Compound  Space group  Functional  Remark  Calculated lowest direct bandgap [eV]
CaSnSeTe  Pmm2  PBEsol  doubtful: the gap is so narrow that the bands may be crossed or inverted  0.048